DFT results

As measured, CsBr (Pm-3m) has a longitudinal speed of sound of 2.478 km/s (CsCl type, single crystal, 298 K, Hill average of single-crystal constants, ultrasonic pulse), a transverse speed of sound of 1.413 km/s (CsCl type, single crystal, 286 K, Hill average of single-crystal constants, ultrasonic pulse) and a Debye temperature of 149.5 K (CsCl structure, 0 K, from elastic constants, low-temperature limit).
Q: What does RPBE give for B2 CsBr?
A: The longitudinal speed of sound is 1.89 km/s, the transverse speed of sound is 0.979 km/s and the Debye temperature is 80.0 K.

Task: estimate the PBE+U result for rutile CrO2.
Answer: longitudinal speed of sound 8.54 km/s, transverse speed of sound 4.70 km/s and Debye temperature 714 K

As measured, V2CAs (P63/mmc) has a Debye temperature of 444 K (211 MAX phase, calorimetric).
Q: What does LAK give for V2CAs (space group P63/mmc)?
A: The longitudinal speed of sound is 7.61 km/s, the transverse speed of sound is 4.44 km/s and the Debye temperature is 637 K.

Task: estimate the r2SCAN+D4 result for LiSn2As2 (space group R-3m, no. 166).
Answer: longitudinal speed of sound 3.37 km/s, transverse speed of sound 1.74 km/s and Debye temperature 192 K

Q: What does r2SCAN+D3 give for LaCoGe3 (space group I4mm, no. 107)?
A: The longitudinal speed of sound is 5.03 km/s, the transverse speed of sound is 2.87 km/s and the Debye temperature is 361 K.

Experimentally, MnF2 (P42/mnm) has a longitudinal speed of sound of 5.777 km/s (rutile, 298 K, isotropic Hill average from single-crystal elastic constants, ultrasonic pulse), a transverse speed of sound of 2.764 km/s (rutile, 293 K, Hill average of single-crystal constants, pulse ultrasonic) and a Debye temperature of 367 K (rutile type, derived from elastic constants).
Q: What does PBE+D3 give for rutile MnF2 (remark: D3 may have made this false)?
A: The longitudinal speed of sound is 5.67 km/s, the transverse speed of sound is 2.62 km/s and the Debye temperature is 360 K.

In experiments on LiCl (Fm-3m), the longitudinal speed of sound is 5.26 km/s (NaCl structure, polycrystal, derived from elastic constants and density, VRH average), the transverse speed of sound is 3.058 km/s (NaCl structure, polycrystal, derived from elastic constants and density, VRH average) and the Debye temperature is 422 K (calorimetric, limit T to 0 K).
Q: What does PBE+D3 give for rock-salt LiCl (space group Fm-3m, no. 225)?
A: The longitudinal speed of sound is 5.72 km/s, the transverse speed of sound is 3.43 km/s and the Debye temperature is 449 K.

Experiment gives PtSb2 (Pa-3) a Debye temperature of 325 K (single crystal, 300 K, calorimetric, approximate, n-type, n = 2.26e18 cm-3 at 77 K, heat capacity).
Task: estimate the vdW-DF2 result for geversite (PtSb2).
Answer: longitudinal speed of sound 3.64 km/s, transverse speed of sound 2.04 km/s and Debye temperature 224 K